monoclinic Cu₃Ni₂O₆Ta in C2/m, No. 12 by r2SCAN+U -> magnetic moment 0.00 μ_B/atom
monoclinic AgLi₂Mn₂SiTe₆ in C2, No. 5 by r²SCAN -> magnetic moment 0.75 μ_B/atom
tetragonal CsPt₄Si₄ in I4/m, No. 87 by r²SCAN -> magnetic moment 0.00 μ_B/atom
Ba35MnO36 in P3m1 by r2SCAN0 (remark: the magnetic order is undecided) -> magnetic moment 0.07 μ_B/atom
K2MgNiSi2O7 in P312 by r2SCAN+U (remark: the magnetic order is undecided) -> magnetic moment 0.15 μ_B/atom
rhombohedral Ba₂Li₆SrTe₆ in R3̄, No. 148 by r2SCAN+rVV10 -> magnetic moment 0.00 μ_B/atom
Pd5Se4 in C2/m by r²SCAN -> magnetic moment 0.00 μ_B/atom
LiMgMnIn12Ga2As16 in C2 by r2SCAN+rVV10 -> magnetic moment 0.12 μ_B/atom
rhombohedral InRb₂ScSe₄ in R3̄m, No. 166 by r²SCAN -> magnetic moment 0.00 μ_B/atom
orthorhombic SV₄W₅ in Cmcm, No. 63 by PBEsol -> magnetic moment 0.00 μ_B/atom
monoclinic AuLa₂Si₂ in C2/m, No. 12 by r²SCAN -> magnetic moment 0.00 μ_B/atom
Tl2Zr4N3 in P-3m1 by r²SCAN -> magnetic moment 0.00 μ_B/atom
BaYbO2 in R-3m by LDA (remark: the magnetic order is undecided) -> magnetic moment 0.05 μ_B/atom
orthorhombic PbPt₂Sm₃Y₂ in Cmcm, No. 63 by r²SCAN (remark: 4f moments left out) -> magnetic moment 0.04 μ_B/atom
hexagonal Hf₅KN₈Ta₂ in P6̄m2, No. 187 by r²SCAN -> magnetic moment 0.00 μ_B/atom
tetragonal CoGeO₄ in P4̄2₁m, No. 113 by r²SCAN (remark: the magnetic order is undecided) -> magnetic moment 0.17 μ_B/atom
orthorhombic Cu₂PtTaTe₄ in Fmm2, No. 42 by r2SCAN+rVV10 -> magnetic moment 0.00 μ_B/atom
rhombohedral Al₂Cr₂Se₅ in R3̄m, No. 166 by r2SCAN+rVV10 (remark: the magnetic order is undecided) -> magnetic moment 0.00 μ_B/atom
BaHf2Al20 in Fd-3m by r²SCAN -> magnetic moment 0.00 μ_B/atom
Sc6Hf21C25 in R-3m by PBEsol -> magnetic moment 0.00 μ_B/atom
tetragonal GaVZn₂ in P4/mmm, No. 123 by r²SCAN -> magnetic moment 0.00 μ_B/atom
ReN2H in P3m1 by r2SCAN+rVV10 -> magnetic moment 0.00 μ_B/atom
tetragonal MgNiPt₂ in I4/mmm, No. 139 by r²SCAN -> magnetic moment 0.34 μ_B/atom
ScHf11N16 in P2 by r2SCANh -> magnetic moment 0.00 μ_B/atom
orthorhombic Fe₂O₁₁Te₂W₄ in Cmmm, No. 65 by r²SCAN -> magnetic moment 0.00 μ_B/atom
Li2Sc2Zr5N8 in P3m1 by r²SCAN -> magnetic moment 0.00 μ_B/atom
rhombohedral CsO₃Sb in R3̄, No. 148 by r2SCAN+rVV10 -> magnetic moment 0.00 μ_B/atom
monoclinic Ge₄KLiP₆Si₂ in Pm, No. 6 by r²SCAN -> magnetic moment 0.00 μ_B/atom
rhombohedral HfNb₃O₆ in R3̄, No. 148 by PBEsol -> magnetic moment 0.00 μ_B/atom
monoclinic Ba₃Si₂Te₂ in P2/c, No. 13 by r2SCANh -> magnetic moment 0.00 μ_B/atom
orthorhombic LaRuSi₂ in Cmcm, No. 63 by r²SCAN -> magnetic moment 0.00 μ_B/atom
orthorhombic VW in Imma, No. 74 by r²SCAN -> magnetic moment 0.00 μ_B/atom